Calculated properties

| Compound | Symmetry | Case | Theory | Remark | Result |
|---|---|---|---|---|---|
| bare W(110) | - | C atom (bonded to 3 H and C) of intact adsorbed acetic acid, coverage 0.88 per nm² | PBEsol ΔSCF on r²SCAN+rVV10 geometries | not checked against measurements; at best metastable, as a reacted form is lower | C 1s binding energy shift with respect to C bound to 3 H and another C in gaseous AcOH (adsorbate-free surface's work function added) -1.81 eV |
| Mo(110), with half a layer of O in threefold hollows (2×1) | - | C atom (in C4H9S; bonded to 3 H and C) of reacted BuSH (split into C4H9S (on Mo) and H (on Mo)), coverage 0.89 per nm² | RPBE ΔSCF on r²SCAN+rVV10 geometries | not checked against measurements; other products may be lower; the hole is probably overscreened in this small cell | core-level C 1s binding-energy shift (relative to C bonded to 3 H and C in gaseous BuSH, after adding the adsorbate-free surface's work function) -0.88 eV |
| clean (-111) face of ZrO2 in the monoclinic phase | - | C atom (in C2H6N; bonded to 3 H and N; 1.5 Å above the adsorbate-free surface's top heavy atom) of the adsorbed product of the step SiMe3(NMe2) → SiMe3* + NMe2*, surface coverage 0.75 nm⁻² | r²SCAN ΔSCF on r²SCAN+rVV10 geometries | not checked against measurements; the product may have lower forms | C 1s core-level shift (CLS) from the C site with 3 H and one N as nearest neighbors in an isolated DMATMS molecule -1.21 eV; ΔBE_initial(C 1s) vs. C bonded to 3 H and N in SiMe3(NMe2)(g) 0.22 eV; final-state contribution to the C 1s core-level shift relative to C bonded to 3 H and N in gas-phase SiMe3(NMe2) -1.43 eV |
| am-SiO2 with a surface OH concentration of 4.1 per nm² | - | C atom (in C3H10N, which has no bond to the surface; bonded to 3 H and N) of reacted HNEtMe (turned into C3H10N (with H from the slab, with no bond to the surface)), surface coverage 0.69 nm⁻² | PBEsol ΔSCF on r²SCAN+rVV10 geometries | not checked against measurements; one small patch, and a learned potential made the glass; the surface is metastable, as it has a lower form; other products may be lower | core-level C 1s binding-energy shift (relative to C bonded to 3 H and N in gaseous HNEtMe) 1.01 eV |
| am-HfO2 with a surface OH concentration of 6.7 per nm² | - | C atom (bonded to 3 H and Si; one of 3 alike) of intact adsorbed trimethyl(pyrrolidino)silane, surface coverage 0.84 nm⁻² | PBEsol ΔSCF on r²SCAN+rVV10 geometries | not checked against measurements; one small patch, and a learned potential made the glass | core-level C 1s binding-energy shift (relative to C bonded to 3 H and Si in gaseous SiMe3(NC4H8)) -0.61 eV |
| 4H-silicon carbide | P6_3mc, #186 | nitrogen-nitrogen pair (N_C–N_i), 4H polytype, charge 0, on the C site with 4 Si at 1.88 to 1.90 Å, atom: C with 4 Si at 1.90 to 1.92 Å, 3.1 Å from the defect | r²SCAN ΔSCF | such values missed their lab check | C 1s BE shift referenced to the same crystallographic site in the pristine host 0.28 eV; C 1s core-level binding energy shift relative to the average over C sites in the perfect crystal 0.31 eV; C 1s BE shift due to initial-state effects, relative to the same lattice site in the pristine bulk 0.33 eV; ΔEB(C 1s) due to final-state effects (vs. the same site in the pristine host) -0.05 eV |
| Ir(111), with a quarter layer of O in fcc hollows (2×2) | - | C atom (bonded to 3 H and Si; C-Si 1.86 Å; one of 5 alike) of intact adsorbed SiMe3(NHSiMe3), coverage 0.98 per nm² | r²SCAN ΔSCF on r²SCAN+rVV10 geometries | not checked against measurements | core-level C 1s binding-energy shift (relative to C bonded to 3 H and Si in gaseous SiMe3(NHSiMe3), after adding the adsorbate-free surface's work function) -0.43 eV; initial-state part of the C 1s shift (relative to C bonded to 3 H and Si in gaseous SiMe3(NHSiMe3), after adding the adsorbate-free surface's work function) 0.89 eV; final-state (screening) part of the C 1s shift (relative to C bonded to 3 H and Si in gaseous SiMe3(NHSiMe3), after adding the adsorbate-free surface's work function) -1.32 eV |
| (0001) surface of β-Si3N4 with NH2 and NH coverages of 6.0 and 6.0 nm⁻² | - | C atom (bonded to 3 H and Zn; one of 2 alike) of intact adsorbed ZnMe2, surface coverage 0.67 nm⁻² | r²SCAN ΔSCF on r²SCAN+rVV10 geometries | not checked against measurements | core-level C 1s binding-energy shift (relative to C bonded to 3 H and Zn in gaseous ZnMe2) -2.36 eV; initial-state part of the C 1s shift (relative to C bonded to 3 H and Zn in gaseous ZnMe2) -1.27 eV; final-state (screening) part of the C 1s shift (relative to C bonded to 3 H and Zn in gaseous ZnMe2) -1.09 eV |
| am-Ta2O5 with a surface OH concentration of 4.7 per nm² | - | C atom (in C2H6Al; bonded to 3 H and Al; one of 2 alike) of the adsorbed product of the step O-H* + AlMe3 → O-AlMe2* + CH4, surface coverage 0.79 nm⁻² | HSE06 ΔSCF on r²SCAN+rVV10 geometries | not checked against measurements; one small patch, and a learned potential made the glass; the surface is metastable, as it has a lower form; the product may have lower forms | C 1s photoelectron binding-energy shift ΔEb, taking C bonded to 3 H and Al in gaseous (CH3)3Al as zero -2.03 eV |
| adsorbate-free Ru (0001) facet | - | C atom (in CO; bonded to O, and to Ru of the surface) of reacted CoCp(CO)2 (split into C6H5CoO (on Ru) and CO (on Ru)), surface coverage 0.99 nm⁻² | RPBE ΔSCF on r²SCAN+rVV10 geometries | not checked against measurements; other products may be lower | ΔEB(C 1s) relative to C bound to O and Co in CoCp(CO)2 gas after adding Φ of the adsorbate-free surface -2.20 eV |
| clean NiSi(010) surface (indexed in Pnma with b as the shortest axis) | - | C atom (in CH3Zn; bonded to 3 H and Zn, and to Ni of the surface) of reacted ZnMe2 (split into CH3Zn (on Ni and Si) and CH3 (on Si)), surface coverage 0.89 nm⁻² | r²SCAN ΔSCF on r²SCAN+rVV10 geometries | not checked against measurements; the thin slab distorts; the surface is metastable, as it has a lower form; other products may be lower | core-level C 1s binding-energy shift (relative to C bonded to 3 H and Zn in gaseous ZnMe2, after adding the adsorbate-free surface's work function) -1.58 eV; initial-state part of the C 1s shift (relative to C bonded to 3 H and Zn in gaseous ZnMe2, after adding the adsorbate-free surface's work function) 1.28 eV; final-state (screening) part of the C 1s shift (relative to C bonded to 3 H and Zn in gaseous ZnMe2, after adding the adsorbate-free surface's work function) -2.86 eV |
| adsorbate-free Rh (111) facet | - | C atom (bonded to 3 H and C; one of 2 alike) of intact adsorbed Ru(EtCp)2, surface coverage 1.01 nm⁻² | RPBE ΔSCF on r²SCAN+rVV10 geometries | not checked against measurements; partly dissociated, with a bond stretched by over 18% | core-level C 1s binding-energy shift (relative to C bonded to 3 H and C in gaseous Ru(EtCp)2, after adding the adsorbate-free surface's work function) -0.91 eV |